First-principles data

a-Si$_3$N$_4$ with 4.3 NH$_2$/nm² and 4.3 NH/nm², etch step (*N)3Si(NH2) + HF(g) → (*N)3SiF + NH3(g) (HF replacing NH2, with a neighbouring group of the surface as the proton's relay), reaction site: Si, initial bonds to N: 1.72, 1.75, 1.77 and 1.77 Å, bond broken: 1.72 Å, cell area: 1.16 nm² by r²SCAN+rVV10 (remark: one patch of a glass that a learned potential made; one site of one small amorphous model; the surface is metastable, as it has a lower form) → ZPE correction to the activation energy from the adsorbed state 0.05 eV, ΔE$_{ZPE}$ of the transition state vs. separated reactants 0.14 eV, zero-point vibrational energy (ZPVE) correction to the pre-reaction adsorption energy 0.1 eV
(110) RuAl with 4.0 F nm⁻² on its terrace, etch step *RuF3 + *F → RuF4(g) (the Ru is an adatom, and takes F from the terrace), A = 1.00 nm² per surface cell by r²SCAN+rVV10 (remark: r2SCAN+rVV10's magnetism here may be an artefact) → ZPE(TS) − ZPE(IS) -0.03 eV
hydroxylated hexagonal La2O3(0001), with 10.0 OH per nm², reaction O-TaCl4* + H2O → O-TaCl3(OH)* + HCl (co-reactant's ligand exchange; following O-H* + TaCl5 → O-TaCl4* + HCl; the grafted Ta is bonded to two O of the surface; one surface proton has also moved), 1.20 nm² cell by r²SCAN+rVV10 (remark: the saddle may be that of another motion) → zero-point energy correction to the activation energy from the adsorbed state -0.14 eV, ΔE$_{ZPE}$ of the TS with respect to the separated reactants 0.08 eV
HfF$_4$ (amorphous), ligand transfer F* + Zn(CH3)2 → CH3* + ZnF(CH3), which hands CH3 to a top Hf atom (originally bonded to 6 F), A = 1.39 nm² per surface cell by r²SCAN+rVV10 (remark: one site of one small amorphous model) → ZPE correction to the activation energy (from the start of the reaction path) -0.02 eV, ZPVE correction to the saddle-point energy relative to isolated reactants 0.05 eV, ΔZPE_ads (before reaction) 0.06 eV, ZPE correction to the reaction energy (separated reactants → separated products) -0.02 eV